Task: estimate the DFT (r2SCAN) result for iron solute at the Σ11[1-10](113) symmetrical tilt grain boundary in face-centered cubic copper (solute swapped for a Cu atom 2.2 Å from the plane of the boundary, one per 0.85 nm² of boundary area) (remark: this method missed its lab check).
Answer: solute segregation energy, referenced to a substitutional site in bulk Cu (negative values favour segregation) -0.03 eV